Si-Si bond-breaking attack of HF₂⁻(aq) on the SiH₂(SiH₃)-SiH₃ cluster model of silicon, 2 further explicit waters, etchant at 1 mol/L, associative path; ωB97M-V/SMD//B3LYP-D4 (remark: this method missed its lab check); Eel(product complex) − Eel(separated reactants): -113.5 kJ mol⁻¹
hydrolytic cleavage of the Si-O linkage of Si(C₆H₅)(OH)₂-OSiH₃ in neutral water (cluster model, low-k film or silane monolayer), 3 further explicit waters, in pure water, associative path; ωB97M-V/SMD//B3LYP-D4 (remark: this method missed its lab check); Eel(product complex) − Eel(separated reactants): -32.0 kJ mol⁻¹
attack of HF₂⁻, accompanied by NH₄⁺, that cleaves the Si–Ge bond of SiH(GeH₃)(OH)-GeH₃ (a molecular model of SiGe) in water, 3 further explicit waters, etchant at 1 mol/L, its parts already together, associative path; ωB97M-V/SMD//B3LYP-D4 (remark: this method missed its lab check); Eel(product complex) − Eel(separated reactants): -146.5 kJ mol⁻¹
the aqueous cleavage of the Si-O bond of SiF3-OSiF3 (a cluster model of SiO2) by water (helped by H3PO4), 3 further explicit waters, etchant at 1 mol/L, associative path; ωB97M-V/SMD//B3LYP-D4 (remark: this method missed its lab check); Eel(product complex) − Eel(separated reactants): -43.5 kJ mol⁻¹
the aqueous cleavage of the Si-N bond of SiF2-NH in the ring SiF2NH(SiH2NH)3 (a cluster model of silicon nitride) by acid hydrolysis with H3O⁺, 3 further explicit waters, etchant at 1 mol/L, associative path; ωB97M-V/SMD//B3LYP-D4 (remark: this method missed its lab check); Eel(product complex) − Eel(separated reactants): -128.8 kJ mol⁻¹
aqueous cleavage of the Si-N bond of Si(OSi(OH)3)(OH)2-NHSiH3 (a cluster model of nitride with silica on it) by water (helped by NH3), 3 further explicit waters, etchant at 1 mol/L, associative path; ωB97M-V/SMD//B3LYP-D4 (remark: this method missed its lab check); Eel(product complex) − Eel(separated reactants): -99.9 kJ mol⁻¹
acid hydrolysis of the Si–O bond in SiF₃-OHf(OH)₃ (hafnium silicate cluster model) with H₃O⁺ in aqueous solution, 3 further explicit waters, etchant at 1 mol/L, associative path; ωB97M-V/SMD//B3LYP-D4 (remark: this method missed its lab check; includes the metal's uptake of water; the metal may hold too few waters; forms with a further bridge, which can be much lower, were left out); Eel(product complex) − Eel(separated reactants): -131.4 kJ mol⁻¹
the aqueous cleavage of the Si-O bond of Si(OH)3-OPO(OH)2 (a cluster model of phosphosilicate glass) by H2F3⁻, 3 further explicit waters, etchant at 1 mol/L, associative path; ωB97M-V/SMD//B3LYP-D4 (remark: this method missed its lab check); Eel(product complex) − Eel(separated reactants): -111.0 kJ mol⁻¹